When PtMnTeO$_{6}$ (P$\bar{3}$1c) is calculated with r2SCAN+U, the net magnetization is 0.0 Bohr magnetons per atom.

We ran r²SCAN on NbMg$_{2}$N$_{3}$ (C2/c) and found that its net magnetization is 0.0 Bohr magnetons per atom.

When ZrBaTeO$_{6}$ (P$\bar{3}$1c) is calculated with r²SCAN, the net magnetization is 0.0 Bohr magnetons per atom.

We ran r²SCAN on double perovskite Ca$_{3}$TeO$_{6}$ and found that its net magnetization is 0.0 Bohr magnetons per atom.

We ran r²SCAN on Pt$_{4}$Na$_{3}$Ge$_{4}$ (I$\bar{4}$3m) and found that its net magnetization is 0.0 Bohr magnetons per atom.

We ran r²SCAN on SnHf$_{2}$Sc (Cmcm) and found that its net magnetization is 0.0 Bohr magnetons per atom.

We ran GGA-PBEsol on In$_{2}$Cu$_{2}$La (C2/m) and found that its net magnetization is 0.0 Bohr magnetons per atom.

We ran HSE on Cd$_{2}$MgS$_{3}$ (Cmc2$_{1}$) and found that its net magnetization is 0.0 Bohr magnetons per atom.

When Bi$_{2}$SeS$_{2}$ (Pnma) is calculated with HSE, the net magnetization is 0.0 Bohr magnetons per atom.

When chalcopyrite InAuSe$_{2}$ is calculated with r²SCAN, the net magnetization is 0.0 Bohr magnetons per atom.

We ran r²SCAN on monazite-type TbPO$_{4}$ (remark: 4f moments left out) and found that its net magnetization is 0.0 Bohr magnetons per atom.

We ran r²SCAN on Nd2PdGe3 (Pmm2, orthorhombic) (remark: 4f moments left out) and found that its net magnetization is 0.0 Bohr magnetons per atom.

When In3AsSe3 (Cm) is calculated with r2SCAN+rVV10, the net magnetization is 0.0 Bohr magnetons per atom.

We ran r²SCAN on Mo$_{2}$VTi$_{2}$ (R$\bar{3}$m) (remark: the magnetic order is undecided) and found that its net magnetization is 0.1 Bohr magnetons per atom.

When Ca3InN3 (P63/m) is calculated with HSE, the net magnetization is 0.0 Bohr magnetons per atom.

We ran r2SCAN+rVV10 on In$_{2}$CdSe$_{2}$S$_{2}$ (F$\bar{4}$3m) and found that its net magnetization is 0.0 Bohr magnetons per atom.